Calculated properties

bare (0001)-oriented ruthenium surface, ordered monolayer of the thiol C11H24S (R-SH → RS* + ½ H2, R = undecyl), 5.29 molecules/nm², 1 per cell
functional: BEEF-vdW on rev-vdW-DF2 geometries
remark: this kind of calculation missed its lab check; such changes were mostly too negative
work function shift relative to the uncoated surface: -2.27 eV

bare Pt(111), ordered monolayer of the thiol C12H10S (R-SH → RS* + ½ H2, R = biphenyl-4-yl), 3.75 molecules per nm², 1 per cell
functional: optB88-vdW on rev-vdW-DF2 geometries
remark: this kind of calculation missed its lab check; such changes were mostly too negative; noisy by about 0.05 eV
work function shift relative to the uncoated surface: -1.97 eV

bare (100)-oriented copper surface, ordered monolayer of the thiol C10H5F17S (R-SH → RS* + ½ H2, R = 1H,1H,2H,2H-perfluorodecyl), 2.25 molecules/nm², 1 per cell
functional: BEEF-vdW on rev-vdW-DF2 geometries
remark: this kind of calculation missed its lab check; without the metal adatoms that real thiolates bind; such changes were mostly too negative
work function shift relative to the uncoated surface: -0.76 eV

bare (110)-oriented tungsten surface, ordered monolayer of the thiol C12H23F3S (R-SH → RS* + ½ H2, R = 12,12,12-trifluorododecyl), 4.04 molecules/nm², 2 per cell
functional: optB88-vdW on rev-vdW-DF2 geometries
remark: this kind of calculation missed its lab check; such changes were mostly too negative; noisy by about 0.05 eV
work function shift relative to the uncoated surface: -0.94 eV

bare (101) surface of anatase TiO2, ordered monolayer of the thiol C12H23F3S (R-SH → RS* + H*, R = 12,12,12-trifluorododecyl, H* on a surface anion), 3.45 molecules/nm², 2 per cell
functional: BEEF-vdW on rev-vdW-DF2 geometries
remark: this kind of calculation missed its lab check; such changes were mostly too negative; protons moved, so the layer isn't quite the equation's product
change in work function after coating, taken as the vacuum-level step with band bending neglected: -0.36 eV

clean TiN(100), ordered monolayer of the carboxylic acid C7H6O2 (R-COOH → RCOO* + ½ H2, R = phenyl), 3.2 molecules/nm², 2 per cell
functional: r2SCAN+rVV10 on rev-vdW-DF2 geometries
remark: this kind of calculation missed its lab check; such changes were mostly too negative
work function shift relative to the uncoated surface: -0.01 eV

H–Si(111) (one H on each surface Si), ordered monolayer of the alkyne C6H10 (Si-H* + R-C≡CH → Si-CH=CHR*, R = butyl), 3.13 molecules/nm², 2 per cell
functional: optB88-vdW on rev-vdW-DF2 geometries
remark: this kind of calculation missed its lab check; such changes were mostly too negative
change in work function after coating, taken as the vacuum-level step with band bending neglected: -0.82 eV

bare monoclinic HfO2(-111), ordered monolayer of the phosphonic acid C8H19O3P (R-PO(OH)2 → RPO3H* + H*, R = octyl, H* on a surface anion), 4.58 molecules per nm², 2 per cell
functional: BEEF-vdW on rev-vdW-DF2 geometries
remark: this kind of calculation missed its lab check; such changes were mostly too negative; a proton has passed between the heads, so the equation gives their average form
change in work function after coating, taken as the vacuum-level step with band bending neglected: -1.29 eV

bare (110)-oriented molybdenum surface, ordered monolayer of the thiol C12H10S (R-SH → RS* + ½ H2, R = biphenyl-4-yl), 4.09 molecules/nm², 2 per cell
functional: r2SCAN+rVV10 on rev-vdW-DF2 geometries
remark: this kind of calculation missed its lab check; such changes were mostly too negative
work function shift relative to the uncoated surface: -1.63 eV

bare Cu2O(111), ordered monolayer of the amine C12H27N (R-NH2 → RNH2*, R = dodecyl), 3.23 molecules per nm², 1 per cell
functional: optB88-vdW on rev-vdW-DF2 geometries
remark: this kind of calculation missed its lab check; such changes were mostly too negative; a non-stoichiometric surface may be more stable; includes a rearrangement of the surface
change in work function after coating, taken as the vacuum-level step with band bending neglected: -2.46 eV

bare (0001) surface of α-Al2O3, ordered monolayer of the thiol C6HF5S (R-SH → RS* + H*, R = pentafluorophenyl, H* on a surface anion), 2.56 molecules/nm², 1 per cell
functional: BEEF-vdW on rev-vdW-DF2 geometries
remark: this kind of calculation missed its lab check; such changes were mostly too negative
change in work function after coating, taken as the vacuum-level step with band bending neglected: 0.67 eV

bare monoclinic ZrO2(-111), ordered monolayer of the thiol C6H6S (R-SH → RS* + H*, R = phenyl, H* on a surface anion), 4.51 molecules per nm², 2 per cell
functional: rev-vdW-DF2
remark: this kind of calculation missed its lab check; such changes were mostly too negative; protons moved, so the layer isn't quite the equation's product
change in work function after coating, taken as the vacuum-level step with band bending neglected: -1.02 eV

bare monoclinic WO3(001), ordered monolayer of the alcohol C8H18O (R-OH → RO* + H*, R = octyl, H* on a surface anion), 3.69 molecules per nm², 2 per cell
functional: optB88-vdW on rev-vdW-DF2 geometries
remark: this kind of calculation missed its lab check; such changes were mostly too negative; protons moved, so the layer isn't quite the equation's product
change in work function after coating, taken as the vacuum-level step with band bending neglected: -1.83 eV

bare Ag(111), ordered monolayer of the thiol C11H24S (R-SH → RS* + ½ H2, R = undecyl), 5.56 molecules per nm², 2 per cell
functional: optB88-vdW on rev-vdW-DF2 geometries
remark: this kind of calculation missed its lab check; without the metal adatoms that real thiolates bind; such changes were mostly too negative; noisy by about 0.05 eV
work function shift relative to the uncoated surface: -0.89 eV

bare (111)-oriented gold surface, ordered monolayer of the phosphonic acid C4H11O3P (R-PO(OH)2 → RPO3H* + ½ H2, R = butyl), 4.58 molecules/nm², 1 per cell
functional: BEEF-vdW on rev-vdW-DF2 geometries
remark: this kind of calculation missed its lab check; such changes were mostly too negative; without the herringbone reconstruction
work function shift relative to the uncoated surface: -0.94 eV

bare (110)-oriented tantalum surface, ordered monolayer of the phosphonic acid C8H19O3P (R-PO(OH)2 → RPO3H* + ½ H2, R = octyl), 5.21 molecules/nm², 2 per cell
functional: r2SCAN+rVV10 on rev-vdW-DF2 geometries
remark: this kind of calculation missed its lab check; such changes were mostly too negative
work function shift relative to the uncoated surface: -2.85 eV

bare (0001)-oriented cobalt surface, ordered monolayer of the thiol C4H10S (R-SH → RS* + ½ H2, R = butyl), 3.81 molecules/nm², 1 per cell
functional: BEEF-vdW on rev-vdW-DF2 geometries
remark: this kind of calculation missed its lab check; such changes were mostly too negative
work function shift relative to the uncoated surface: -1.71 eV